## carbon interstitial (C_i) in the vicinity of the SiO₂–4H-SiC(1-100) interface, d = 0.6 Å from interface 2 (a-SiO₂ side), C_1O_1 neighbour shell at q = +2, C_1Si_2 at q = -2
r2SCAN meta-GGA results
remark: one site in one model; the same calculation in HSE06 missed its lab check
effective correlation energy U (negative for negative-U behavior), charge state +1: 1.23 eV
effective correlation energy U (negative for negative-U behavior), charge state 0: 1.23 eV

## Si vacancy near the interface of HfO₂/SiO₂ on Si (001), 4-fold Si-coordinated site in Si, 7.2 Å away from interface 1, where the upper Si(001) face meets SiO₂
TASK results
remark: one site in one model; a nearby site is lower; a lower state of another sort isn't counted; the defect moves or rebonds away from this site; the same calculation in HSE06 missed its lab check
effective correlation energy U (negative for negative-U behavior), charge state 0: 0.36 eV
effective correlation energy U (negative for negative-U behavior), charge state -1: 0.46 eV

## H interstitial near the a-SiO₂/β-Ga₂O₃(-201) interface, 0.1 Å into the β-Ga2O3 from interface 2, bonded to 1 O at charge +1, bonded to 1 Ga at charge -1
TASK results
remark: one site in one model; the H stays a proton, with its electrons on the stack's own atoms; its depth differs with its charge; the same calculation in HSE06 missed its lab check
effective correlation energy U (negative for negative-U behavior), charge state 0: -3.31 eV

## O_i in a melt-quenched a-InGaZnO₄ model, dT/dt = -270 K/ps during the quench, site hosting a peroxo group at defect charge 0, one O having Zn neighbors at 1.94 and 1.98 Å, its partner Zn at 1.93 Å and In at 2.15 Å
r2SCAN meta-GGA results
remark: a learned potential made the glass; not checked against measurements, and a related check on crystals missed; a single hole may be bound too weakly; one site in one model; includes a lasting rearrangement of the glass
effective U of the defect: -0.23 eV

## interstitial H near the pseudomorphic In₀.₅Ga₀.₅As/InP(001) interface, in InP, 1.1 Å from interface 1, +1 charge state attached to 1 P, -1 charge state attached to 2 In
TASK results
remark: one site in one model; its depth differs with its charge; the same calculation in HSE06 missed its lab check
effective correlation energy U (negative for negative-U behavior), charge state 0: -0.68 eV

## near-interfacial Cl_i defect in an a-Al₂O₃/a-InGaZnO₄ stack, in amorphous InGaZnO₄, 0.9 Å from interface 1, coordinated by 1 Ga and 1 Zn in charge state +1 and by 1 Ga and 1 Zn in charge state -1
r2SCAN meta-GGA results
remark: one site in one model; includes a wider rearrangement of the stack; involves a charge at which the stack's own anions bond to each other; the defect moves or rebonds away from this site; not converged with the cell's size; the same calculation in HSE06 missed its lab check
effective correlation energy U (negative for negative-U behavior), charge state 0: -0.74 eV

## N_i point defect near the SiO₂-on-Si₃N₄ interface, host a-SiO₂, depth from interface 1: 1.2 Å, bonded neighbors: 1 N at q = +3, 3 Si at q = -3
HSE06 hybrid DFT results
remark: one site in one model; includes a wider rearrangement of the stack; the defect moves or rebonds away from this site; not converged with the cell's size; its depth differs with its charge; this method missed its lab check
effective correlation energy U (negative for negative-U behavior), charge state -2: -1.86 eV

## near-interfacial O_i defect in an a-HfO₂/a-In₃GaZn₂O₈ stack, d = 0.3 Å from interface 2 (a-In₃GaZn₂O₈ side), Hf_1In_1O_1 neighbour shell at q = 0, Hf_2In_1 at q = -2
HISS results
remark: one site in one model; not converged with the cell's size; its depth differs with its charge; the same calculation in HSE06 missed its lab check
effective correlation energy U (negative for negative-U behavior), charge state -1: -1.46 eV